Calculated properties

Sr₂CuCrO₃S [P4/nmm, no. 129], (100) slab, film thickness 9.7 Å by sX-LDA → calculated band-gap energy 2.04 eV
SrMoF6 [P312], Y substituting for Sr, 1 in 6 by r²SCAN → total magnetization of the cell 13 μB, maximum local spin moment 1.373 μB